- bare Cu(111), RuO4 adsorbed on a full inhibitor layer of butylamine (bound by BuNH2 → C4H10N* + ½ H2; 6.1 per nm²), 1.48 nm² cell: optB88-vdW//r2SCAN+rVV10 (remark: not checked against measurements; it binds more strongly between the inhibitors; the adsorbed precursor is ionized, so this holds only at about one per cell) molecular adsorption energy (negative if bound) -0.85 eV
- amorphous Al2O3 surface with an OH density of 7.2 nm⁻², MoO2Cl2 adsorbed on a full inhibitor layer of (diethylamino)trimethylsilane (bound by SiMe3(NEt2) + H* → SiC3H9* + C4H11N; 2.7 per nm²), 1.11 nm² cell: ωB97M-V//r2SCAN+rVV10 (remark: not checked against measurements; one patch of a glass that a learned potential made; the slab has a lower form) molecular adsorption energy (negative if bound) -0.61 eV